{"compound": "InGaZnO4 in a low-density amorphous state at 5.24 g/cm³", "system": "O atom (bonded to 1 Ga and 2 Zn; 2.43 Å from the defect) at an O vacancy (charge +2; the missing O was bonded to 2 Ga and 1 Zn; nearest metals Ga at 1.8 Å, Ga at 2.0 Å, Zn at 2.3 Å, Zn at 3.0 Å and Zn at 3.7 Å)", "method": "LAK on r2SCAN geometries", "remark": "such values missed their lab check; a learned potential made the glass; includes a lasting rearrangement of the glass", "nuclear quadrupole coupling constant C_Q of ¹⁷O [MHz]": -4.82}